[ωB97X-D3(BJ)] gaseous Ru(allyl)(CO)2⁻, singlet, anion of: (allyl)dicarbonylruthenium: smallest ruthenium–carbon internuclear separation (central atom to ligand) = 1.838 Å, center-to-ligand d_max(Ru–C) = 2.236 Å, ∠C–Ru–C = 93 deg, C-Ru-allyl angle = 133 degrees
[ωB97X-D3(BJ)] gaseous Ru(C2Me2)(CO)3, name: (2-butyne)tricarbonylruthenium: smallest ruthenium–carbon internuclear separation (central atom to ligand) = 1.855 Å, center-to-ligand d_max(Ru–C) = 1.986 Å, θ_min(C–Ru–C) = 91 deg, maximum C-Ru-C angle = 104 deg, C-Ru-C2Me2 angle = 121 degrees